Simulation summary

With GGA-PBEsol, we obtain for hexagonal tantalum diboride (P6/mmm, No. 191) (constrained to the CrB2 lattice) an elastic constant C13 of 495.8 GPa, an elastic constant C33 of 1084 GPa, an elastic constant C44 of 502.3 GPa, a Poisson's ratio (Hill average) of 0.249, a longitudinal speed of sound in a polycrystal of 8.945 km/s and a transverse speed of sound in a polycrystal of 5.174 km/s.
As measured, Pt (Fm-3m) has a Young's modulus of 168 GPa (isotropic). As measured, Pt (fcc, Fm-3m) has a shear modulus of 61 GPa (commercial purity). With EAM (force field), we obtain for rhombohedral platinum (R-3m, No. 166) a shear modulus (Hill average) of 59.05 GPa, a Young's modulus (Hill average) of 165.1 GPa, an elastic constant C11 of 385.7 GPa, an elastic constant C12 of 247.1 GPa, an elastic constant C13 of 208.4 GPa and an elastic constant C33 of 333.0 GPa.
Calculations on Cd2Zn2Se3Te (C2) (-1% biaxial strain in the (001) plane) with HSE yield an electron effective mass of 0.12 m_e.
Calculations on orthorhombic Ag3Pd5 (Imm2, No. 44) with MACE-MPA-0 (machine-learned potential) yield a formation energy of 0.0 eV/atom.